BiP3O9 (P21/c) by HSE06 -> calculated least direct gap 6.24 eV, calculated band gap with spin-orbit coupling 5.12 eV, calculated least direct gap with spin-orbit coupling 5.15 eV
HgInUBr6 (P-31c) by HSE06 -> calculated least direct gap 1.34 eV
CoSeI (Pmmn, orthorhombic) by HSE06 -> calculated least direct gap 0.70 eV
Pb3Sb2Te2S4 (R-3m, rhombohedral) by HSE06 -> calculated least direct gap 0.61 eV, calculated band gap with spin-orbit coupling 0.23 eV, calculated least direct gap with spin-orbit coupling 0.23 eV
MnCdMgF6 (P-31c, trigonal) by HSE06 -> calculated least direct gap 4.38 eV
URbCs2F8 (I-4m2, tetragonal) by HSE06 -> calculated least direct gap 3.39 eV
Ga2Ba4Te2S5 (P4/mbm, tetragonal) by HSE06 -> calculated least direct gap 2.94 eV, calculated band gap with spin-orbit coupling 2.74 eV, calculated least direct gap with spin-orbit coupling 2.74 eV
C30H26MnN4O4S2 (P-1) by HSE06 -> calculated least direct gap 2.51 eV
weberite-type NbGd3O7 (C2221, orthorhombic) by HSE06 -> calculated least direct gap 4.58 eV
C8H16CuF6N4O4V (P2/c, monoclinic) by HSE06 -> calculated least direct gap 3.31 eV
Rb2WI2Br4 (I4/mmm) by r²SCAN+U+rVV10 -> calculated least direct gap 1.34 eV, calculated band gap with spin-orbit coupling 1.16 eV
ZrAg3F7 (Cm, monoclinic) by GW (G0W0 from r²SCAN) -> calculated least direct gap 4.48 eV, quasiparticle weight at valence top 0.76, quasiparticle weight at conduction bottom 0.83, calculated band gap with spin-orbit coupling 4.38 eV, calculated least direct gap with spin-orbit coupling 4.41 eV
C4H2F2N2O3 (P212121) by r²SCAN+rVV10 -> calculated least direct gap 3.71 eV
Hg2CaTeO6 (R-3, rhombohedral) by HSE06 -> calculated least direct gap 2.30 eV, calculated band gap with spin-orbit coupling 2.22 eV, calculated least direct gap with spin-orbit coupling 2.22 eV
Ca5Ge3O11 (P-1, triclinic) by HSE06 -> calculated least direct gap 5.19 eV, calculated band gap with spin-orbit coupling 5.19 eV
Na2GeBr4 (Pbam, orthorhombic) by HSE06 -> calculated least direct gap 3.70 eV, calculated band gap with spin-orbit coupling 3.40 eV